Compound	Space group	System	Theory	Result
Sr₂TiO₃F₂	P4/nmm	electron transport	HSE06+SOC	S at carrier concentration 1e+18 cm⁻³ and T = 900 K -643 uV/K; S at carrier concentration 1e+19 cm⁻³ and T = 900 K -445 uV/K; S at carrier concentration 1e+20 cm⁻³ and T = 900 K -247 uV/K; S at carrier concentration 1e+21 cm⁻³ and T = 900 K -66 uV/K
BaGa₂O₃S	Imm2	electron transport	HSE06+SOC	S at carrier concentration 1e+18 cm⁻³ and T = 900 K -504 uV/K; S at carrier concentration 1e+19 cm⁻³ and T = 900 K -308 uV/K; S at carrier concentration 1e+20 cm⁻³ and T = 900 K -134 uV/K
rock salt KCl	-	holes in the valence band	r2SCAN+SOC	S at carrier concentration 1e+18 cm⁻³ and T = 900 K 884 uV/K; S at carrier concentration 1e+19 cm⁻³ and T = 900 K 686 uV/K; S at carrier concentration 1e+20 cm⁻³ and T = 900 K 488 uV/K; S at carrier concentration 1e+21 cm⁻³ and T = 900 K 295 uV/K
high-temperature BaSiO₃	-	electron transport	r2SCAN+SOC	S at carrier concentration 1e+18 cm⁻³ and T = 900 K -534 uV/K; S at carrier concentration 1e+19 cm⁻³ and T = 900 K -337 uV/K; S at carrier concentration 1e+20 cm⁻³ and T = 900 K -157 uV/K